Computed values

- Mg3Ga in Pm-3m: optPBE-vdW (remark: without LO-TO splitting) highest optical phonon frequency at Γ 260 cm^-1
- tetragonal NaBa₄AuC₂O₁₀ in I4̄2m, P = 12 GPa: DFT-PBEsol (remark: without LO-TO splitting) highest optical phonon frequency at Γ 1494 cm^-1
- TaSi3C4 in R3m: DFT-PBEsol (remark: without LO-TO splitting) highest optical phonon frequency at Γ 825 cm^-1
- trigonal MgCd₃Zn₂Se₆ in P3m1: DFT (r2SCAN) (remark: without LO-TO splitting) highest optical phonon frequency at Γ 311 cm^-1
- Sc3TaO in Pm-3m: DFT-PBEsol (remark: without LO-TO splitting) highest optical phonon frequency at Γ 419 cm^-1
- tetragonal MgTlSb in P4/nmm: DFT-PBEsol (remark: without LO-TO splitting) highest optical phonon frequency at Γ 226 cm^-1
- orthorhombic ScCdGaAl in Pmmm, constrained to the ScZnGaAl lattice: SevenNet-l3i5 (machine-learned potential) (remark: without LO-TO splitting) highest optical phonon frequency at Γ 295 cm^-1
- orthorhombic Cd₃ZnSe₄ in Amm2: hybrid DFT (HSE06) (remark: without LO-TO splitting) highest optical phonon frequency at Γ 193 cm^-1